Computed values

the (100) Ga<sub>2</sub>PSb surface [Pmn2<sub>1</sub>, no. 31] (d<sub>slab</sub> = 4.1 Å) was studied in PBE, where its IP equals 5.34 eV.
Within SevenNet-l3i5 (machine-learned potential), the (100) surface of In2AlN3 [Cmc21] (10.2 Å film) is found to have a surface energy per unit area of 1.31 J/m2.
the (001) ZrSi<sub>2</sub> surface [Fddd, no. 70] (d<sub>slab</sub> = 8.9 Å) was studied in PBE, where its average DOS within approximately ±0.2 eV of the Fermi level equals 0.553 states/eV per atom.
Within PBE, a neutral lead-on-selenium antisite in rock-salt PbSe [Fm-3m, no. 225] (Pb-rich limit, 32-atom supercell) (remark: doubtful) is found to have an energy of formation of 1.38 eV.